* O/W(110) at a coverage of 3.5 atoms/nm², recoil ejection of WO from the surface, kick along the outward normal to the group WO as a whole with ligands that it shared with its neighbours, which has 10 W-W and 2 O-W bonds to the surface and whose W lies 1.15 Å below the highest atom, 0.85 nm² cell at 0 K: r²SCAN mean length of its W–W bonds with the surface prior to the kick 2.91 angstrom, mean length of its O-W bonds to the surface before the kick 2.07 angstrom, d(W-O) within the group, prior to the kick 2.06 angstrom, net Bader charge on the group before the kick -0.79 e, pre-recoil Bader charge Q<sub>B</sub> of the W that receives the kick 0.29 e, average Bader charge on the bonded W neighbours prior to recoil 0.13 e